[r2SCAN] HfSrP2 (R-3m): E_f = -1.40 eV/atom
[r2SCAN] Sc3Y4 (I4/mmm): E_f = 0.08 eV/atom
[r2SCAN] AlGaPd4La2 (P-3m1): E_f = -0.89 eV/atom
[r2SCAN] Sc6PtGa2 (Immm): E_f = -0.66 eV/atom
[r2SCAN+U] La3CuCo2O9 (P-3c1): E_f = -2.47 eV/atom
[r2SCAN] InAuTb (P-62m): E_f = -0.88 eV/atom
[r2SCAN+rVV10] Rb2NaTlCl4 (P2/m): E_f = -1.93 eV/atom
[r2SCAN+rVV10] HgY2I6 (P-31m): E_f = -1.36 eV/atom